Simulation summary

| Compound | Symmetry | Method | Debye average elastic wave velocity (vm) [km s⁻¹] | Fastest elastic wave speed in any crystal direction [km s⁻¹] | Minimum sound velocity over all directions [km s⁻¹] | Longitudinal acoustic impedance of the polycrystalline aggregate [MRayl] | Amorphous limit of the lattice thermal conductivity at 300 K from the Cahill model [W m-1 K-1] |
|---|---|---|---|---|---|---|---|
| Y2ZrO5 | P2_1/c, #14 | r²SCAN | 4.22 | 7.70 | 3.42 | 37.9 | 1.18 |
| Rb2SnAs2 | Ibam | r2SCAN+rVV10 | 1.43 | 3.64 | 0.62 | 11.2 | 0.27 |